* WK$_{2}$O$_{4}$ (C2/m, #12): r2SCAN net magnetic moment μ 0.0 μB/atom
* B3 CaTe: r2SCAN crystal density 3.14 g/cm³, energy of cohesion 3.82 eV atom⁻¹ [measured: CaTe (B1, Fm-3m): density 4.33 g/cm³; CaTe (Fm-3m): cohesive energy 662 kJ/mol (heats of formation)]
* Y$_{2}$Si$_{2}$O$_{7}$ (P-1, #2): HSE06 theoretical lowest direct bandgap 6.70 eV
* ordered Rb$_{0.5}$K$_{0.5}$Ti$_{2}$W$_{5}$Bi (P4mm, #99): r²SCAN+rVV10 bulk modulus B 46 GPa
* MoSr$_{3}$O$_{6}$ (R-3, #148): r²SCAN+U net magnetic moment μ 0.0 μB/atom
* Gd$_{3}$La$_{9}$OCl$_{34}$ (Pm, #6): HSE06 theoretical bandgap 5.4 eV
* WZr$_{9}$Mg$_{20}$O$_{40}$ (C2/m, #12): r2SCAN cell volume per atom 13 Å³/atom
* CuYOBr$_{2}$ (Cmme, #67): r2SCAN E$_{form}$ -2.1 eV atom⁻¹
* NiMgLi$_{8}$ (P4/nmm, #129): r2SCAN G 10 GPa, modulus of elasticity 25 GPa
* MgCdZnAs2 (P42/nmc): r2SCAN theoretical bandgap 0.5 eV
* AlNiSc (Pnma, #62), (001) surface, treated as non-magnetic: r2SCAN E$_{vac}$ − E$_{F}$ 3.6 eV
* IrSiTe (C2/c, #15): r²SCAN+rVV10 G 96 GPa, modulus of elasticity 237 GPa